When a neutral Hf vacancy in HfTiSb (P4/nmm) (24-atom cell, from the pure elements) is calculated with hybrid DFT (HSE06) (remark: doubtful: it includes the strain energy of another functional's geometry), the defect formation energy is 2.03 eV.
When the neutral bromine vacancy (V$_{\mathrm{Br}}$) in Tl$_{2}$WCl$_{4}$Br$_{2}$ (C2/m, No. 12) (36-site supercell, all Δμ = 0 relative to the elemental phases) is calculated with r²SCAN+SOC (remark: doubtful: it includes the strain energy of another functional's geometry), the defect formation energy is 2.84 eV.
When a neutral copper interstitial (Cu$_{\mathrm{i}}$) in Sr$_{2}$NH (R$\bar{3}$m, No. 166) (28-site supercell, all Δμ = 0 relative to the elemental phases) is calculated with r²SCAN+rVV10, the defect formation energy is 2.86 eV.
We ran DFT (r2SCAN) on the neutral oxygen vacancy (V$_{\mathrm{O}}$) (site 1 of 2) in Sr$_{2}$MnAsO$_{6}$ (I4/m, No. 87) (40-site supercell, all Δμ = 0 relative to the elemental phases) and found that its defect formation energy is 3.05 eV.
We ran SevenNet-0 (machine-learned potential) on a neutral lithium interstitial (Li$_{\mathrm{i}}$) in CaCuO$_{2}$ (P4/mmm, No. 123) (32-site supercell, all Δμ = 0 relative to the elemental phases) and found that its defect formation energy is 0.06 eV.
When the neutral zinc vacancy (V$_{\mathrm{Zn}}$) (next to 3 Si) in Ca$_{2}$Zn$_{2}$SiGe (P$\bar{6}$m2, No. 187) (24-site supercell, all Δμ = 0 relative to the elemental phases) is calculated with DFT (r2SCAN), the defect formation energy is 1.69 eV.
When neutral antisite germanium on the silicon sublattice (Ge$_{\mathrm{Si}}$) in SnGeSi$_{4}$N$_{8}$ (I$\bar{4}$, No. 82) (28-site supercell, all Δμ = 0 relative to the elemental phases) is calculated with DFT-LDA (remark: doubtful: it includes the strain energy of another functional's geometry), the defect formation energy is 2.28 eV.
We ran hybrid DFT (HSE06) on neutral antisite titanium on the hafnium sublattice (Ti$_{\mathrm{Hf}}$) (site 1 of 4) in Hf$_{7}$TiC$_{8}$ (C2/m, No. 12) (32-site supercell, all Δμ = 0 relative to the elemental phases) (remark: doubtful: it includes the strain energy of another functional's geometry) and found that its defect formation energy is 0.44 eV.
We ran hybrid DFT (HSE06) on the neutral nitrogen vacancy (V$_{\mathrm{N}}$) (3-fold site) in LiSr$_{2}$Fe$_{2}$N$_{3}$ (C2/c, No. 15) (32-site supercell, all Δμ = 0 relative to the elemental phases) (remark: doubtful: it includes the strain energy of another functional's geometry) and found that its defect formation energy is 2.81 eV.
We ran DFT (PBEsol) on a neutral lithium interstitial (Li$_{\mathrm{i}}$) in Sr$_{2}$MgS$_{3}$ (P$\bar{3}$m1, No. 164) (24-site supercell, all Δμ = 0 relative to the elemental phases) and found that its defect formation energy is 1.35 eV.
When a neutral As interstitial in Ga9NAs8 (P31m) (36-atom cell, from the pure elements) is calculated with PET-OMat-S (machine-learned potential), the defect formation energy is 2.02 eV.
When a neutral Bi vacancy (next to 6 S) in Bi3TeS2 (P-3m1) (48-atom cell, from the pure elements) is calculated with DFT-LDA (remark: doubtful: it includes the strain energy of another functional's geometry), the defect formation energy is 3.00 eV.
When a neutral Sb-on-P antisite in La2Ni2SbP (P-6m2) (24-atom cell, from the pure elements) is calculated with hybrid DFT (HSE06) (remark: doubtful: it includes the strain energy of another functional's geometry), the defect formation energy is 0.68 eV.
When the neutral molybdenum vacancy (V$_{\mathrm{Mo}}$) in Hf$_{2}$MoGa$_{5}$ (I4/mmm, No. 139) (32-site supercell, all Δμ = 0 relative to the elemental phases) is calculated with r²SCAN+SOC (remark: doubtful: it includes the strain energy of another functional's geometry), the defect formation energy is 0.11 eV.
We ran r²SCAN+D3(BJ)-ATM on neutral antisite copper on the palladium sublattice (Cu$_{\mathrm{Pd}}$) (6-fold site) in Pd$_{5}$CuSe$_{8}$ (I$\bar{4}$m2, No. 119) (28-site supercell, all Δμ = 0 relative to the elemental phases) (remark: doubtful: it includes the strain energy of another functional's geometry) and found that its defect formation energy is 0.73 eV.
When a neutral cadmium interstitial (Cd$_{\mathrm{i}}$) in Cd$_{5}$ZnS$_{3}$Se$_{3}$ (Pm, No. 6) (24-site supercell, all Δμ = 0 relative to the elemental phases) is calculated with DFT (PBEsol), the defect formation energy is 2.39 eV.
When a neutral Bi vacancy in NaSc2BiO6 (R3) (vs. pure elements, 40 atoms/cell) is calculated with DFT (r2SCAN), the defect formation energy is 9.74 eV.
When a neutral fluorine interstitial (F$_{\mathrm{i}}$) in ScSi$_{2}$NbO$_{8}$ (I$\bar{4}$, No. 82) (48-site supercell, all Δμ = 0 relative to the elemental phases) is calculated with DFT (PBEsol), the defect formation energy is 1.79 eV.
We ran DFT (PBEsol) on a neutral P vacancy in Ga3PSb2 (P3m1) (24-atom cell, from the pure elements) and found that its defect formation energy is 2.18 eV.
We ran DFT-LDA on the neutral antimony vacancy (V$_{\mathrm{Sb}}$) (next to 3 Cu) in Sr$_{2}$NiCuSb$_{2}$ (P$\bar{6}$m2, No. 187) (24-site supercell, all Δμ = 0 relative to the elemental phases) (remark: doubtful: it includes the strain energy of another functional's geometry) and found that its defect formation energy is 3.43 eV.
We ran MACE-MPA-0 (machine-learned potential) on the neutral selenium vacancy (V$_{\mathrm{Se}}$) in Pu$_{4}$SeS$_{3}$ (Pm$\bar{3}$m, No. 221) (32-site supercell, all Δμ = 0 relative to the elemental phases) and found that its defect formation energy is 4.17 eV.
When the neutral nitrogen vacancy (V$_{\mathrm{N}}$) (next to 1 Ge, 2 Si and 1 Zr) in ZrGe$_{2}$Si$_{3}$N$_{8}$ (Imm2, No. 44) (28-site supercell, all Δμ = 0 relative to the elemental phases) is calculated with hybrid DFT (HSE06) (remark: doubtful: it includes the strain energy of another functional's geometry), the defect formation energy is 3.43 eV.
We ran DFT (PBEsol) on the neutral strontium vacancy (V$_{\mathrm{Sr}}$) in SrY$_{3}$In$_{4}$ (P4/mmm, No. 123) (32-site supercell, all Δμ = 0 relative to the elemental phases) and found that its defect formation energy is 1.44 eV.
When the neutral magnesium vacancy (V$_{\mathrm{Mg}}$) (site 1 of 3) in CsMg$_{3}$CdAs$_{3}$ (Pmm2, No. 25) (32-site supercell, all Δμ = 0 relative to the elemental phases) is calculated with PET-MAD-S 1.6 (machine-learned potential), the defect formation energy is 3.05 eV.
We ran hybrid DFT (HSE06) on the neutral indium vacancy (V$_{\mathrm{In}}$) (site 2 of 5) in In$_{2}$PAs (Pmm2, No. 25) (32-site supercell, all Δμ = 0 relative to the elemental phases) (remark: doubtful: it includes the strain energy of another functional's geometry) and found that its defect formation energy is 5.11 eV.
We ran DFT (r2SCAN) on a neutral Al-on-Ga antisite (site 2 of 2) in InGa4AlN6 (R3) (24-atom cell, from the pure elements) and found that its defect formation energy is -2.01 eV.
We ran r²SCAN+D3(BJ) on a neutral Ca vacancy in CaSn2S5 (Pmmn) (32-atom cell, from the pure elements) and found that its defect formation energy is 7.18 eV.
We ran WC on a neutral lithium interstitial (Li$_{\mathrm{i}}$) in RbLiBr$_{2}$ (Immm, No. 71) (40-site supercell, all Δμ = 0 relative to the elemental phases) (remark: doubtful) and found that its defect formation energy is 1.02 eV.
When the neutral bromine vacancy (V$_{\mathrm{Br}}$) in AcBr$_{2}$I (Cmcm, No. 63) (24-site supercell, all Δμ = 0 relative to the elemental phases) is calculated with DFT-LDA (remark: doubtful: it includes the strain energy of another functional's geometry), the defect formation energy is 4.20 eV.
When a neutral In vacancy in ScIr2In (Fm-3m) (32-atom cell, from the pure elements) is calculated with DFT-LDA (remark: doubtful: it includes the strain energy of another functional's geometry), the defect formation energy is 3.94 eV.
When a neutral H interstitial in Nb5SiAs2 (C2/c) (32-atom cell, from the pure elements) is calculated with r²SCAN+SOC (remark: doubtful: it includes the strain energy of another functional's geometry), the defect formation energy is 0.14 eV.
We ran DFT-LDA on neutral antisite selenium on the platinum sublattice (Se$_{\mathrm{Pt}}$) (next to 6 Se) in SnPt$_{2}$SSe$_{5}$ (P3m1, No. 156) (36-site supercell, all Δμ = 0 relative to the elemental phases) (remark: doubtful: it includes the strain energy of another functional's geometry) and found that its defect formation energy is 1.48 eV.